Calculations on a (001) slab of double perovskite Ca2AlTaO6 with r²SCAN yield a surface energy per unit area of 1.47 J m⁻².
Calculations on the (120) surface of Ba3SiO [Pnma] with r²SCAN (remark: perhaps lowered by a distortion) yield a surface energy per unit area of 0.55 J m⁻².
Calculations on a (013) slab of CdGeAsP [I212121, orthorhombic] with r²SCAN yield a surface energy per unit area of 0.65 J m⁻².
Calculations on a (311) slab of SbSe2 [C2/m, monoclinic] with r2SCAN+rVV10 yield a surface energy per unit area of 0.35 J m⁻².
With r2SCAN+rVV10, we obtain for the (100) surface of Be2TeSe [P-4m2] a surface energy per unit area of 0.60 J m⁻².
With r²SCAN, we obtain for a (111) slab of Ba2BiIrO6 [R-3, rhombohedral] a surface energy per unit area of 0.60 J m⁻².
Calculations on the (110) surface of PbSc2Te4 [I41/amd] with r2SCAN+rVV10 (remark: may be polar) yield a surface energy per unit area of 0.51 J m⁻².
Calculations on a (0001) slab of K4CdAs2 [R-3m, rhombohedral] with r²SCAN yield a surface energy per unit area of 0.17 J m⁻².
Calculations on a (112) slab of scheelite-type calcium selenate with r2SCAN+rVV10 yield a surface energy per unit area of 0.78 J m⁻².
Calculations on the (310) surface of Nb3Si [I-4] with r²SCAN yield a surface energy per unit area of 2.36 J m⁻².
Calculations on the (110) surface of K2NaCrF6 [Fm-3m] with r2SCAN+U yield a surface energy per unit area of 0.54 J m⁻².
With r²SCAN, we obtain for a (011) slab of ThRe2Al10 [Cmcm, orthorhombic] a surface energy per unit area of 1.69 J m⁻².
Calculations on a (211) slab of CaAc2Ge2 [P4/mbm, tetragonal] with r2SCAN+rVV10 yield a surface energy per unit area of 1.08 J m⁻².
Calculations on a (211) slab of CsCl-type cesium bromide [Pm-3m, cubic] with r²SCAN yield a surface energy per unit area of 0.17 J m⁻².
Calculations on a (301) slab of K3AsSe3 [P213, cubic] with r2SCAN+rVV10 (remark: perhaps lowered by a distortion) yield a surface energy per unit area of 0.36 J m⁻².
With r2SCAN+rVV10, we obtain for a (10-10) slab of ordered Cd0.2Zn0.8Te [P3m1, trigonal] a surface energy per unit area of 0.36 J m⁻².
With r2SCAN+rVV10, we obtain for a (0001) slab of alpha-silicon nitride a surface energy per unit area of 2.96 J m⁻². When Si3N4 (phase not stated) is measured, the mean surface energy is 1.8 J/m² (clean powder surface).
Calculations on a (100) slab of La3GaO [Pm-3m, cubic] with r2SCAN+rVV10 yield a surface energy per unit area of 1.01 J m⁻².
With r²SCAN, we obtain for a (010) slab of CaNiIn2 [Cmcm, orthorhombic] (ISPIN = 1) a surface energy per unit area of 0.77 J m⁻².
Calculations on a (100) slab of ZrW4O12 [P21/c, monoclinic] with r2SCAN+rVV10 yield a surface energy per unit area of 1.11 J m⁻².
Calculations on a (20-1) slab of Sc8CoCu2 [C2/m, monoclinic] with r²SCAN yield a surface energy per unit area of 1.42 J m⁻².
With r²SCAN, we obtain for the (011) surface of Rb2TaF7 [Pmmn] a surface energy per unit area of 0.18 J m⁻².
With r²SCAN, we obtain for a (101) slab of DyRuB2 [Pnma, orthorhombic] a surface energy per unit area of 1.84 J m⁻².
With r²SCAN, we obtain for a (011) slab of LiNd2S3 [Immm, orthorhombic] a surface energy per unit area of 0.62 J m⁻².
Calculations on a (111) slab of RuIn3 [P42/mnm, tetragonal] with r²SCAN yield a surface energy per unit area of 1.08 J m⁻².
Calculations on a (110) slab of AgCuAl2Se4 [I-4, tetragonal] with r²SCAN yield a surface energy per unit area of 0.64 J m⁻².
Calculations on the (100) surface of sulvanite Cu3NbTe4 [P-43m] with r2SCAN+rVV10 (remark: may be polar) yield a surface energy per unit area of 0.68 J m⁻².
Calculations on a (102) slab of NaZn2InTe4 [I-42m, tetragonal] with r²SCAN yield a surface energy per unit area of 0.25 J m⁻².
With r²SCAN, we obtain for a (10-14) slab of Ba3SrNb2O9 [P63/m, hexagonal] (remark: may be polar) a surface energy per unit area of 1.14 J m⁻².
With r²SCAN, we obtain for a (001) slab of Ca2LaRh [Cmcm, orthorhombic] a surface energy per unit area of 0.58 J m⁻².
With r²SCAN, we obtain for the (110) surface of Ag4SiO4 [P42/n] a surface energy per unit area of 0.66 J m⁻².
Calculations on the (112) surface of NaErF4 [I41/amd] with r²SCAN yield a surface energy per unit area of 0.47 J m⁻².